r2SCAN with semicore states gives an In atom (bonded to 6 O at 2.12 to 2.28 Å) in amorphous ternary oxide containing indium and zinc in a mole ratio of 2 to 1 (quenched, defect-free, sample ID 4) (remark: such values missed their lab check, which had only other elements; a learned potential made the glass) a quadrupole coupling C_Q of ¹¹⁵In of 142 MHz.

PBEsol on rescaled r2SCAN geometries gives the F-O pair (F off-centre on a vacant Ni site and O off-centre on a vacant Ni site) in NiAl (Pm-3m) (CsCl type structure, 108-site supercell, 2.35 Å apart, on lattice sites 2.86 Å apart, sharing no host neighbours, F beside 2 Al, O beside 4 Al and 1 Ni) (remark: not checked against measurements; may include binding to the vacancies beside the guests; the interaction reaches far, so further shells and periodic images may matter) a binding energy (positive if they attract) of 0.856 eV.

DFT-r2SCAN gives Co substituting for Ni at the (111) twin boundary in MnP-type NiSi (2.63 solute atoms per nm²) (remark: the solute's site lies off the boundary plane) a shortest Co-Si distance of 2.24 Å, a shortest Co-Ni distance of 2.61 Å and an expansion normal to the boundary, relative to the clean one of -0.03 Å.

r2SCAN+rVV10 gives Pca2₁ HfO2 with 6.25% Ce on the cation sites (+1% biaxially strained (001) film, disorder represented by a single Hf30Ce2O64 SQS, concerted polarization flip, polar and spacer layers exchanging roles) (remark: this method missed its lab check; probably an upper bound; real films switch at far lower fields) an intrinsic coercive field from the path's steepest slope (forward) of 15.3 MV/cm and an intrinsic coercive field from the path's steepest slope (backward) of 14.9 MV/cm.

HSE06 band edges on the r2SCAN+rVV10 line-up gives an orthorhombic (Pca2_1) Hf0.5Zr0.5O2(111) ferroelectric capacitor with Ru(0001) electrodes at zero bias (6 cation planes thick, ordered alloy, hcp Ru strained to fit the film, abrupt single-domain model, polarization counted from cubic fluorite, with Zn in place of all the outermost cations and 1 O removed for each outermost cation at its top interface, polarized away from the top interface) (remark: this method missed its lab check) an electron barrier (interface that the polarization points away from) of 3.38 eV, an electron barrier (interface that the polarization points toward) of 2.40 eV, a hole barrier (interface that the polarization points away from) of 2.35 eV and a hole barrier (interface that the polarization points toward) of 3.33 eV.

PBE0-D3(BJ)//ωB97X-D3(BJ) gives the gas-phase protolysis Nb((CH3)3CN)(N(CH3)2)3 + N2H4 → Nb((CH3)3CN)(N(CH3)2)2(NH2NH) + HN(CH3)2 (remark: the same calculation in ωB97M-V missed its lab check on activation energies) an activation enthalpy at 298 K (from separated reactants, singlet path) of 6.1 kJ/mol.

DFT-HSE06 predicts that trivalent Ge center back-bonded to two Ge atoms and one O atom near the Ge(001)/Al2O3 interface (0.3 Å into the Ge from interface 2, the lower (001) face of Ge against Al2O3, total charge 0, reaction: Ge-H → bare Ge + H on a nearby anion) (remark: one path at one site in one model; not checked against measurements) has a forward barrier of 0.46 eV.

rev-vdW-DF2 gives Pt(CH3)Cp adsorbed on Pt(111) (remark: this method missed its lab check; an adsorbate's ring lies on the surface, and has nearly left its metal) a formation energy (against Pt(s), CH4(g) and H2(g)) of 5.23 eV.

B3LYP-D4/C-PCM gives the first transition state in the aqueous cleavage of the Si-O bond of SiF3-OAl(OH)2(H2O) (a cluster model of a silicate of Al) by acid hydrolysis with H3O⁺ (3 further explicit waters, etchant at 1 mol/L, associative path; at this point: Si-O forms and H transfer) a Si-O distance (bond to the leaving group) of 1.597 Å, a magnitude of the imaginary frequency of 366 cm-1, a Si-O distance (forming bond) of 1.928 Å and an angle between the forming bond and the bond to the leaving group of 89 degrees.

rev-vdW-DF2 predicts that the band of the bend of OH bonded to Ga (the higher in wavenumber of 2 such; one mode per cell) at the reacting site before the step O-HfCl3* + H2O → O-HfCl2(OH)* + HCl (earlier: HfCl4 binds at O-H and loses Cl as HCl) on amorphous InGaZnO4 surface with 6.9 OH groups per nm² (1.2 nm² surface cell) (remark: such values missed their lab check in r2SCAN+rVV10; one small patch, and a learned potential made the glass; other bonds also changed, which the equation doesn't show) has a harmonic wavenumber of 994 cm-1.

RPBE//r2SCAN+rVV10 predicts that initially bare rutile GeO2(110), after adsorbing 1.9 HF per nm² (1.07 nm² cell) (remark: sensitive to the slab's thickness) has a shift of the vacuum level from the unmodified surface (against the potential deep in the slab) of -0.19 eV.

r2SCAN ΔSCF on r2SCAN+rVV10 geometries gives an O atom (in C5H7CuO2; bonded to C, and to Al of the surface) of the adsorbed product of the step Cu(acac)2 → Cu(acac)* + acac* on adsorbate-free Al (111) facet (areal coverage of 0.91 per square nanometer) (remark: its lab check passed, but had no case like this; the product may have lower forms) a core-level O 1s binding energy (from the Fermi level, calibrated to one measured line) of 532.03 eV.

DD-r2SCAN gives B on C's site next to a vacancy of Si in 4H-SiC (P63mc) (on the hexagonal site of Si and the quasi-cubic site of C, net spin 1 μB at charge 0 and 2 μB at charge -1, in a metastable form at charge 0) (remark: the same atoms are lower as another defect; may be a broken-symmetry spin state; such values missed their lab check) a vertical emission energy if radiative (electron capture at charge 0) of 1.96 eV, a vertical photoionization energy (electron release from charge -1) of 2.53 eV, a vertical emission energy if radiative (hole capture at charge -1) of 0.98 eV and a vertical photoionization energy (hole release from charge 0) of 1.54 eV.

DFT-r2SCAN gives interstitial H near the interface of SiO2 on GaN(1-100) (5.3 Å into the GaN from interface 1, bonded to 1 N at charge +1, bonded to 3 Ga at charge -1) (remark: one site in one model; its depth differs with its charge; the same calculation in HSE06 missed its lab check) a transition level above valence band of GaN (+1/-1) of 2.16 eV.

RPBE-D3//r2SCAN+rVV10 gives pyridine adsorbed on Ge(111), with one Cl on each top Ge atom (not dissociated, surface concentration 0.80E14 cm-2) (remark: not checked against measurements) an adsorption energy (negative if bound) of -0.29 eV.

DFT-r2SCAN predicts that an O atom (bonded to 3 Ga; 2.60 Å from the defect) at an O vacancy holding two H (charge 0; as two H on metals; the missing O was bonded to 3 Ga; nearest metals Ga at 1.9 Å, Ga at 2.2 Å, Ga at 2.6 Å, Ga at 2.7 Å and Ga at 2.9 Å) in amorphous Ga2O3 (remark: not checked against measurements; a learned potential made the glass; with the core hole its sign may differ) has an initial-state O 1s binding-energy shift (relative to its element's mean in the defect-free film) of 0.82 eV and an initial-state O 1s binding-energy shift (relative to the same atom without the defect) of 0.53 eV.

r2SCAN+rVV10 gives HBr on fluorinated MgO(111) (13.1 bridging F/nm²) (not dissociated, surface concentration 1.09E14 cm-2) a deformation energy of the surface of 0.01 eV, a deformation energy of the adsorbate of 0.00 eV, an interaction energy of the deformed adsorbate and surface of -0.15 eV, a nonlocal dispersion term of the adsorption energy of -0.09 eV, a zero-point energy change on adsorption of 0.02 eV and a highest harmonic wavenumber of the adsorbate of 2606 cm-1.

LC-ωPBE-D3(BJ)/SMD//B3LYP-D4 predicts that HCl-induced splitting of Hf(OH)F2-OHf(OH)3 (HfO2 model cluster) at its Hf–O bond under aqueous conditions (microsolvated by 3 additional H2O, c(preassociated etchant) = 1 mol/L, entering ligand first adds to the metal center) (remark: this method missed its lab check; includes the metal's uptake of water; the metal may hold too few waters; forms with a further bridge, which can be much lower, were left out) has a Gibbs energy of the reactant complex relative to the separated reactants (25 °C) of -117.8 kJ/mol, a Gibbs energy of the first transition state relative to the separated reactants (Hf-Cl forms, 25 °C) of -104.1 kJ/mol, a Gibbs energy of the intermediate relative to the separated reactants (with the bond whole and a new group other than water on the metal, 25 °C) of -159.0 kJ/mol, a Gibbs energy of the second transition state relative to the separated reactants (Hf-O breaks, 25 °C) of -90.8 kJ/mol and a Gibbs energy of the product complex relative to the separated reactants (25 °C) of -111.9 kJ/mol.

harmonic transition-state theory on rev-vdW-DF2 predicts that the reaction Cu(cyclo[CCHCHCHCH])(P(CH3)3)* → Cu(P(CH3)3)* + cyclo[CCHCHCHCH]* on Al/Cu-terminated η2-CuAl(001) (axes b < c < a) (remark: this method missed its lab check on barriers) has a log10 of the forward rate constant in s⁻¹ (200 °C) of 5.5, a log10 of the forward rate constant in s⁻¹ (300 °C) of 6.8, a log10 of the forward rate constant in s⁻¹ (400 °C) of 7.7 and a log10 of the backward rate constant in s⁻¹ (300 °C, per site at unit coverages) of 4.7.

rev-vdW-DF2 + harmonic transition-state theory predicts that bulkward diffusion of C at Ni(111) (ferromagnetic) (2.1 C/nm², most stable site at depth ≤ 2.15 Å → most stable site at 2.15–4.3 Å depth) (remark: this method missed its lab check) has a log10 of the rate constant in s⁻¹ (200 °C) of -10.9, a log10 of the rate constant in s⁻¹ (300 °C) of -6.8 and a log10 of the rate constant in s⁻¹ (400 °C) of -3.8.

r2SCAN+rVV10 predicts that the band of the Si-H stretch of SiH bonded to three Si (one mode per cell) beside the reacting site before the step H2O(g) → OH* + H* (at two bonded surface atoms (bare Si and bare Si)) on otherwise hydrogen-terminated Si(110) surface (1.3 nm² surface cell) (remark: not checked against measurements) has an infrared intensity (per cell, field normal to the surface) of 10 km/mol.

r2SCAN with HSE06 band edges predicts that Sc on Zr's site in PbZrO3 (Pbam) (in the growth that favours it most, with chemical potentials relative to the elements of -8.01 eV for Sc and -9.04 eV for Zr) (remark: not checked against measurements) has a formation energy with Fermi level at valence band top (charge -1) of 1.63 eV and a formation energy with Fermi level in mid gap of -0.30 eV.

r2SCAN on HSE06 geometries gives a substitutional Sr impurity at the Hf site paired with a substitutional Sr impurity at the Hf site in ferroelectric orthorhombic HfO2 (charge 0, spin 1, about C1 symmetry, nucleus: Sr with 8 O at 2.31 to 3.09 Å, part of the defect, 3.35 Å from the atom with the most spin) (remark: the electron may be partly the host's own; the isotropic part lacks core polarization) an isotropic ⁸⁷Sr hyperfine coupling a of 0.10 MHz and an axial ⁸⁷Sr hyperfine coupling b (A∥ = a + 2b) of -0.03 MHz.

harmonic transition-state theory on rev-vdW-DF2 gives the reaction CH2C* → CH2* + C* on Rh(100) (remark: this method missed its lab check on barriers; further bonds break past the saddle) a log10 of the forward rate constant in s⁻¹ (200 °C) of 2.1, a log10 of the forward rate constant in s⁻¹ (300 °C) of 4.0, a log10 of the forward rate constant in s⁻¹ (400 °C) of 5.4 and a log10 of the backward rate constant in s⁻¹ (300 °C, per site at unit coverages) of 0.9.